DFT results

The initial uptake of MoF6 with no inhibitor on bare cubic TaN(100), distorted versus amorphous Si3N4 with 4.3 NH2 and 4.3 NH per nm² (gas-phase precursor at a pressure of 10 Pa) was studied in transition-state theory on optB88-vdW//r2SCAN+rVV10 (no better than guessing on published processes) (remark: r2SCAN+rVV10 missed its lab check on sticking probabilities; first steps on ideal surfaces, not a film's selectivity; one patch of a glass that a learned potential made; the limits are for a further step that takes 1 s or no time; the slab has a lower form; this approach missed its lab check on selectivity; uptake on TaN(100) may be too high), where its lower limit of log10 of the uptake rate on TaN(100) over that on Si3N4 (550 °C) equals 1.4 and its upper limit of log10 of the uptake rate on TaN(100) over that on Si3N4 (550 °C) equals 2.4.